Simulation summary

Q: What does DD-PBE0 on HSE06 geometries give for the Sn–H complex (Sn(Si)–H(i)) in α-quartz SiO2 in P3_221 (charge 0, spin 1/2, about C1 symmetry, nucleus: O with 1 Si at 1.61 Å and 1 Sn at 1.95 Å, 1.95 Å from the atom with the most spin)?
A: The ¹⁷O A_iso is -64.9 MHz, the axial component of the ¹⁷O hyperfine tensor, (A∥ − A_iso)/2 is -20.4 MHz, the ¹⁷O CQ is -4.55 MHz and the spin density integrated over the atom's Voronoi cell is 0.115 electrons.